DFT results

- wurtzite CdTe (P63mc), -1% uniaxial strain along [0001]: CHGNet 0.3.0 (machine-learned potential) softest optical mode frequency at q = 0 (negative if unstable) 20.11 cm^-1
- KHSe (R3m): PET-OMAD-S (machine-learned potential) softest optical mode frequency at q = 0 (negative if unstable) 86.16 cm^-1